Computed values

ordered Pt2Si0.5Ge0.5 (space group P-6m2) / revPBE (remark: doubtful: it includes the strain energy of another functional's geometry) / formation energy -0.26 eV/atom